Ga₂PdEr (Cmcm) by PBE (remark: 4f moments left out) → net moment 0.0 μB/atom